DFT results

| Formula | Symmetry | Functional | Crystal density [g/cm^3] | Energy above the lowest-energy combination of other phases [meV/atom] |
|---|---|---|---|---|
| BaYb₂NiO₅ | Immm | r2SCAN+U | 8.66 | 21 |